BrCs₄I₃ (space group Cmmm)
functional: HSE06 hybrid DFT
calculated least direct gap: 4.96 eV
calculated band gap with spin-orbit coupling: 4.66 eV
calculated least direct gap with spin-orbit coupling: 4.66 eV

AcAlH₈Na₂ (space group P2/m)
functional: HSE06 hybrid DFT
calculated least direct gap: 2.40 eV
calculated band gap with spin-orbit coupling: 2.40 eV
calculated least direct gap with spin-orbit coupling: 2.40 eV

H₆Sr₂V (space group Fm-3m)
functional: r2SCAN meta-GGA
calculated least direct gap: 2.01 eV

BaRhF6 (space group R-3)
functional: HSE06 hybrid DFT
calculated least direct gap: 2.36 eV

In3GaSb4 (space group I-42m)
functional: GW (G0W0 from HSE06)
calculated least direct gap: 0.44 eV
quasiparticle weight at valence top: 0.75
quasiparticle weight at conduction bottom: 0.76

Ba₇Fe₆S₁₄ (space group C2/c)
functional: HSE06 hybrid DFT
calculated least direct gap: 2.50 eV

GdNaO₁₂P₄ (space group P2₁/c)
functional: HSE06 hybrid DFT
calculated least direct gap: 7.67 eV

Br₃CsYb (space group Pm-3m)
functional: HSE06 hybrid DFT
calculated least direct gap: 2.99 eV
calculated band gap with spin-orbit coupling: 2.36 eV
calculated least direct gap with spin-orbit coupling: 2.36 eV

Bi₂Ca₃Li₃Sb (space group P-62m)
functional: HSE06 hybrid DFT
calculated least direct gap: 1.40 eV
calculated band gap with spin-orbit coupling: 0.95 eV
calculated least direct gap with spin-orbit coupling: 0.95 eV

LaNd₂Te₆Tl₃ (space group C2/m)
functional: HSE06 hybrid DFT
remark: 4f levels left out
calculated least direct gap: 1.93 eV
calculated band gap with spin-orbit coupling: 0.97 eV
calculated least direct gap with spin-orbit coupling: 1.77 eV

NaAgMnCl6 (space group C2)
functional: HSE06 hybrid DFT
calculated least direct gap: 1.55 eV

C₁₁H₁₇FN₈O₃ (space group P-1)
functional: r²SCAN+rVV10
calculated least direct gap: 3.13 eV